Simulation summary

We ran r2SCAN meta-GGA on Ti$_{2}$Co$_{7}$ [Fmmm] and found that its volume is 12 Å³/atom.
We ran r2SCAN meta-GGA on K$_{6}$CdF$_{12}$ [R$\bar{3}$] and found that its volume is 19 Å³/atom.